Within r²SCAN+rVV10, a surface Hf atom (bonded to 6 O, and to F of the adsorbate; 1.4 Å below the adsorbate-free surface's top heavy atom; one of 2 alike) beside reacted WF6 (split into F5W (on Hf and O) and F (on Hf)) on clean monoclinic HfO₂(-111) surface (θ = 0.76 nm⁻²) (remark: other products may be lower) is found to have a shortest Hf–O bond of 2.07 Å, a maximum bond distance r_max(Hf–O) of 2.20 Å and a Hf–F bond length to the adsorbate of 2.20 Å.